Simulation summary

* a free-standing (100) film of 8 cation layers cut from tetragonal (P42/nmc) ZrO2, indexed on a 3.6 × 3.6 × 5.2 Å cell, 2×1 cell, bare: LDA on r2SCAN+rVV10 geometries (remark: not checked against measurements; the film left that phase as it relaxed, and what it became depends on the search) surface excess energy per unit area relative to the parent crystal, averaged over both sides 1.462 J m-2, excess energy over the monoclinic bulk crystal (space group P21/c) 481.6 meV per cation, absolute value of the vacuum-level discontinuity across the film 0.00 eV
* slab model of the orthorhombic Pca21 HfO2 (011) surface (free-standing, 8 cation layers), polar c axis, 1 O replaced with F (2 F per O) on each face of a 37 Å² surface cell: PBEsol on r2SCAN+rVV10 geometries (remark: not checked against measurements; includes the effect of the field from its faces' net charge; it may have no barrier to the lower form; only metastable) slab excess energy over the bulk crystal and isolated HF and H2O at 0 K, divided by the combined area of both faces 0.546 J m-2, relative energy (references: monoclinic P21/c bulk, free HF and free H2O, 0 K) 218.2 meV per cation